* Hf3Ti6Sn2C6Sb4 (P-31m): DFT-r2SCAN (remark: the magnetic order is undecided) maximum on-site magnetic moment 0.08 μ_B, saturation magnetic polarisation Js 0.02 T, absolute spin polarisation at the Fermi level 15 %
* Cd5SeS4 (R3m), interstitial Ag: r²SCAN+rVV10 ΔV_rel(Ag_i) 19.7 Å^3, difference in total cell magnetic moment (with minus without one interstitial Ag atom) 0.00 μ_B
* RbTlTi2O5 (C2/m): DFT-r2SCAN calculated band gap 3.08 eV
* Ti5Ag4 (P3m1): DFT-r2SCAN calculated band gap 0.00 eV